First-principles data

alpha-Al2O3 (space group R-3c), Ni on Al's site, charge -1, 2 unpaired electrons, no free-carrier scattering, 1e20 defects/cm³, averaged over directions
functional: HSE06 (partly with r2SCAN force constants) + T-matrix and Boltzmann transport
remark: the same calculation in r2SCAN missed its lab check on dopants that give free carriers; leaves out scattering by the defect's spin or reorientation
lattice thermal conductivity at 300 K (with only the defect's mass change): 34.2 W/(m K)

4H-SiC (space group P63mc), Ca_Si, polytype 4H, cubic (k) Si site, charge state -2, direction-averaged, carrier scattering of phonons omitted
functional: r2SCAN + T-matrix and Boltzmann transport
remark: this method missed its lab check on dopants that give free carriers; the defect's scattering is probably a little low; rough, as it's largely extrapolated to long waves
lattice thermal conductivity at 300 K (1e21 defects/cm³): 74.2 W/(m K)

ZnInGaO4 (space group R3m), vanadium at the In position, ordered structure, charge state +2, phonon-carrier scattering neglected, defect concentration 1×10²⁰ cm⁻³, directionally averaged
functional: PBEsol (partly with r2SCAN force constants) + T-matrix and Boltzmann transport
remark: the same calculation in r2SCAN missed its lab check on dopants that give free carriers; the defect's scattering is probably a little low; the change in the bonds probably reaches beyond the atoms calculated; the real, disordered material conducts heat much less well
lattice thermal conductivity at 300 K (free paths limited by boundaries to 20 nm): 4.36 W/(m K)
lattice thermal conductivity at 300 K (free paths limited by boundaries to 100 nm): 7.03 W/(m K)
lattice thermal conductivity at 300 K (free paths limited by boundaries to 1000 nm): 11.7 W/(m K)

diamond (C), O_C, charge-neutral, N↑ − N↓ = 2
functional: r2SCAN + T-matrix and Boltzmann transport
remark: this method missed its lab check; leaves out scattering by the defect's spin or reorientation
lattice thermal conductivity at 300 K (1e17 defects/cm³): 2330 W/(m K)
lattice thermal conductivity at 300 K (1e18 defects/cm³): 2230 W/(m K)
lattice thermal conductivity at 300 K (1e19 defects/cm³): 1680 W/(m K)
lattice thermal conductivity at 300 K (1e20 defects/cm³): 789 W/(m K)
lattice thermal conductivity at 300 K (1e21 defects/cm³): 308 W/(m K)

MgO, Bi_Mg, charge state +1, free-carrier scattering neglected
functional: r2SCAN + T-matrix and Boltzmann transport
remark: this method missed its lab check on dopants that give free carriers; the defect's scattering is probably a little low
lattice thermal conductivity at 300 K (1e17 defects/cm³): 53.7 W/(m K)
lattice thermal conductivity at 300 K (1e18 defects/cm³): 53.1 W/(m K)
lattice thermal conductivity at 300 K (1e19 defects/cm³): 49.0 W/(m K)
lattice thermal conductivity at 300 K (1e20 defects/cm³): 32.7 W/(m K)
lattice thermal conductivity at 300 K (1e21 defects/cm³): 11.3 W/(m K)

bixbyite In2O3 (space group Ia-3), interstitial Fe, charge +2, 4 unpaired electrons, no free-carrier scattering
functional: PBEsol (partly with r2SCAN force constants) + T-matrix and Boltzmann transport
remark: the same calculation in r2SCAN missed its lab check on dopants that give free carriers; the defect's scattering is probably a little low; leaves out scattering by the defect's spin or reorientation; may not be converged in the phonon mesh; rough, as an atom is too loosely held to be harmonic
lattice thermal conductivity at 300 K (1e17 defects/cm³): 12.8 W/(m K)
lattice thermal conductivity at 300 K (1e18 defects/cm³): 12.6 W/(m K)
lattice thermal conductivity at 300 K (1e19 defects/cm³): 11.4 W/(m K)
lattice thermal conductivity at 300 K (1e20 defects/cm³): 7.48 W/(m K)

beta-Si3N4, La_Si, charge state -1, off-site La (interstitial–vacancy-like), free-carrier scattering neglected, directionally averaged
functional: r2SCAN + T-matrix and Boltzmann transport
remark: this method missed its lab check on dopants that give free carriers; the defect's scattering is probably a little low; this method makes the pure crystal's conductivity far too high
lattice thermal conductivity at 300 K (1e17 defects/cm³): 204 W/(m K)
lattice thermal conductivity at 300 K (1e18 defects/cm³): 194 W/(m K)
lattice thermal conductivity at 300 K (1e19 defects/cm³): 143 W/(m K)
lattice thermal conductivity at 300 K (1e20 defects/cm³): 55.2 W/(m K)

zincblende GeSi, La_Ge, 1×10²⁰ cm⁻³ of off-center lanthanum in the -1 charge state, interstitial-like with an adjacent vacancy, ordered host model, no scattering by free electrons or holes
functional: HSE06 (partly with r2SCAN force constants) + T-matrix and Boltzmann transport
remark: the same calculation in r2SCAN missed its lab check on dopants that give free carriers; from a small supercell, whose images affect the defect strongly; the real, disordered material conducts heat much less well; rough, as an atom is too loosely held to be harmonic
lattice thermal conductivity at 300 K (with only the defect's mass change): 69.7 W/(m K)
lattice thermal conductivity at 300 K (with only the defect's force-constant change): 23.5 W/(m K)